Calculated properties

trigonal Hf2TiN3 (P-3m1), Va_N^{0} (site 1 of 4), 48-atom supercell, elemental reference states | PBE | formation energy E_f: 2.56 eV
orthorhombic IrMoO5 (Amm2), Va_Ir^{0}, +1.2% biaxial epitaxial strain on (001) (ordered-phase indexing), 28-atom simulation cell, elemental phases as reference | LAK (remark: doubtful: it includes the strain energy of another functional's geometry) | formation energy E_f: 2.78 eV